First-principles data

Compound & Symmetry & Functional & Result \\
\hline
trigonal CaYCu2Si2 & P-3m1, #164 & r²SCAN & partial DOS of Ca 3d states at E_F per eV and Ca atom 0.13; partial DOS of Y 4d states at E_F per eV and Y atom 0.26; partial DOS of Cu 3d states at E_F per eV and Cu atom 0.096; partial DOS of Si 3p states at E_F per eV and Si atom 0.40 \\
C11H11N3O4 & P-1 & r²SCAN+rVV10 & m*_h (4° off [1−10]) 30 m_e; m*_h (17° off [110]) 34 m_e; hole mass 15° off the ab-plane normal 44 m_e \\